Simulation summary

At the HISS level, interstitial O near the orthorhombic HfO2(100)/amorphous SiO2 interface (1.2 Å from interface 1 in a-SiO2, bonded to 2 O for q = +2 and to 1 Hf + 1 Si for q = -2) (remark: one site in one model; not converged with the cell's size; the same calculation in HSE06 missed its lab check) shows an ε(0/-2) above the valence band of orthorhombic-phase HfO2 of 3.10 eV.

According to HSE06 on r2SCAN+rVV10 geometries, Hf0.5Zr0.5O2 in the polar orthorhombic Pca2_1 structure with La replacing 3.12% and Gd replacing 3.12% of the cations, charge-balanced by vacancies on 1.56% of the O sites (zero external stress, single Hf15Zr15LaGdO63 SQS cell, concerted ferroelectric switching by O migration across the cation layers via Pbcm) (remark: not checked against measurements) has a barrier height for polarization switching of 165.8 meV per formula unit.

At the r2SCAN on r2SCAN+rVV10 geometries level, a surface Zn atom (bonded to 2 F and O, and to Cl of the adsorbate; 1.2 Å below the adsorbate-free surface's top heavy atom) beside reacted TaCl5 (split into Cl4Ta (on F, O and Zn) and Cl (on Zn)) on wurtzite ZnO(10-10) face after fluorination to 11.9 F atoms per nm² (surface coverage 0.75 nm⁻²) (remark: the surface is metastable, as it has a lower form; other products may be lower) shows an atoms-in-molecules (AIM) charge on Zn in the ground state of 1.37 e and a Bader charge on core-ionised Zn, counting the hole's positive charge of 1.96 e.

At the DD-r2SCAN level, the Mg-N pair (Mg_{Zn}–N_{O}) in InGaZnO4 in #10 (cation-ordered model, O sublattice site surrounded by 2 Ga + 2 Zn at 1.99 Å on average, spin moment 1 μB at charge +2 and 0 μB at charge +1, higher-energy local minimum at charge +1) (remark: one charge is never the lowest (negative U); the pair isn't bound at some charges; such values missed their lab check) shows a reorganization energy in charge state +2, from the optimized geometry of charge state +1 of 1.35 eV, a HR factor, q = +2, starting at the q = +1 geometry of 32, an effective phonon frequency ħΩ for charge state +2 in the +2/+1 configuration coordinate diagram of 38 meV, a reorganization energy in charge state +1, from the optimized geometry of charge state +2 of 1.39 eV, a HR factor, q = +1, starting at the q = +2 geometry of 36 and an effective phonon frequency ħΩ for charge state +1 in the +2/+1 configuration coordinate diagram of 35 meV.

At the TASK on r2SCAN geometries level, rutile GeO2:Ta (P42/mnm) with Ta_Ge on 6.25% of Ge sites, 2.2×10²¹ cm⁻³ (neutral dopants arranged periodically, fixed undoped r2SCAN cell, without spin-orbit interaction) (remark: the same calculation in HSE06 missed its lab check; other states lie between the host-like edges) shows a theoretical Δ(E_C − E_V) on doping for the host-like band edges of 0.315 eV.

At the HSE06 level, the Sc-F pair (Sc_{Ga}–F_{i}) in hexagonal GaN (total magnetization (μB): 1 for q = 0, 0 for q = -1) (remark: one charge is never the lowest (negative U); from an extrapolated curve; such barriers missed their lab check, and real ones can be far lower) shows a ΔE_b for e⁻ capture (Marcus), initial charge state 0 of 0.21 eV, a height of the crossing point above the initial-state minimum in the configuration coordinate diagram, hole capture at q = -1 of 0.13 eV and a hole capture barrier from Marcus theory (initial charge state -1) of 0.17 eV.

At the HSE06 on r2SCAN geometries level, an O atom (bonded to 1 In and 2 Ga; 2.78 Å from the defect) at an O vacancy (charge 0; the missing O was bonded to 3 In and 1 Ga; nearest metals In at 1.7 Å, Ga at 2.1 Å, In at 2.3 Å, In at 2.4 Å and Ga at 3.0 Å) in indium gallium oxide (amorphous, 1 In per 2 Ga) (remark: such values missed their lab check; a learned potential made the glass; the sign means little, as η is near 1) shows a C_Q(¹⁷O) of 4.48 MHz.

At the HSE06 ΔSCF on r2SCAN+rVV10 geometries level, an N atom (in H5N2Si; bonded to 2 H and N; accepting an H bond from O, donating an H bond to O) of the adsorbed product of the step O-SiH3* + N2H4 → O-SiH2(NHNH2)* + H2 (earlier: SiH3(NiPr2) binds at O-H and loses NiPr2 as HNiPr2) on α-cristobalite SiO2(101) with 4.9 single silanols per nm² (coverage 0.61 per nm²) (remark: not checked against measurements; the product may have lower forms) shows a N 1s binding energy shift relative to N bonded to 2 H and N in gas-phase N2H4 of 0.33 eV.

According to r2SCAN, an O atom (bonded to 4 Zn; 3.54 Å from the defect) (the lower in shift of 2 such) at interstitial H (charge +1; as a hydroxyl; nearest metals Zn at 2.3 Å, Zn at 2.3 Å, Zn at 2.6 Å, Zn at 2.6 Å and Zn at 2.7 Å) in indium zinc oxide (amorphous, 1 In per 5 Zn) (remark: not checked against measurements; a learned potential made the glass; without the cell's charged background, about 0.2 eV higher per unit of positive charge; with the core hole its sign may differ) has a ΔE_B(O 1s, initial state) with respect to the pristine-film O average of -0.17 eV and a ΔE_B(O 1s, initial state) with respect to the same site in the defect-free cell of 0.01 eV.

At the HSE06 on r2SCAN+rVV10 geometries level, orthorhombic antipolar ZrO2 (space group No. 61, Pbca) containing uncompensated oxygen vacancies on 3.12% of the O sublattice (sharing the in-plane lattice of the polar phase's (001) film at +2% biaxial strain, in the orientation where its own energy is lowest, Zr32O62 computational cell) (remark: not checked against measurements) shows a highest occupied level relative to that of the polar Pca2_1 film, aligned at the anions of 0.13 eV and a conduction band minimum relative to that of the polar Pca21 film (aligned at the anions) of -0.21 eV.

According to LDA, a (110) rs-MgO/rs-ZnO SL (alternating 2 and 2 cation planes, zero stress) (remark: not checked against measurements) has an E − [0.5 E(rs-MgO) + 0.5 E(wz-ZnO)] of 98.9 meV per formula unit.

According to r2SCAN+rVV10 on rev-vdW-DF2 geometries, an ordered monolayer of the phosphonic acid C2H7O3P (R-PO(OH)2 → RPO3H* + ½ H2, R = ethyl) on bare Pt(111) substrate (packing density 3.75 molecules/nm², 1 per supercell) (remark: this kind of calculation missed its lab check; such changes were mostly too negative) has an overlayer-induced change in work function ΔW of -1.74 eV.

At the RPBE on r2SCAN geometries level, vacancy-assisted Bi migration in V2N in #162 (occupying the V lattice site, associated with a missing V atom) (remark: not checked against measurements; the host rearranges differently round the pair and the lone vacancy) shows a vacancy–solute binding energy, positive for attraction of 2.81 eV.

According to r2SCAN ΔSCF, a Ga atom (neighbours O at 1.82, 1.82, 1.85, 2.10 and 2.19 Å; nearest metal Ga at 2.94 Å; 2.52 Å from the defect) at interstitial H (charge +1; as a hydroxyl; nearest metals Ga at 2.5 Å, Ga at 2.5 Å, Ga at 2.6 Å, Ga at 2.8 Å and Ga at 2.8 Å) in amorphous Ga2O3 (remark: not checked against measurements; a learned potential made the glass; without the cell's charged background, about 0.2 eV higher per unit of positive charge) has a Ga 2p core-level binding energy shift relative to the Ga average in the defect-free film of 0.11 eV.

At the r2SCAN level, ZrN in Fm-3m (under a constant hydrostatic tension of 2 GPa, in tension along [111], other stresses relaxed, stress and strain counted from the hydrostatic state) shows a transverse strain ε_[1-10] under an applied tensile strain of 15% of -3.1 % and a transverse strain ε_[1-10] under an applied tensile strain of 17.5% of -3.4 %.

According to LAK on r2SCAN geometries, an O atom (bonded to 2 In and 1 Ga; 3.12 Å from the defect) at an O vacancy with one H 2.6 Å away (charge -1; as H on metal; the missing O was bonded to 3 In; the metals nearest to the vacant site are In at 1.6 Å, In at 2.2 Å, In at 2.5 Å, In at 2.8 Å and Ga at 3.0 Å) in indium gallium oxide (amorphous, 3 In per 1 Ga) (remark: such values missed their lab check; a learned potential made the glass; it may ionize in a larger cell; metals trap two of the electrons, and in HSE06 such forms are almost never as stable as charge +1) has a C_Q(¹⁷O) of 5.83 MHz.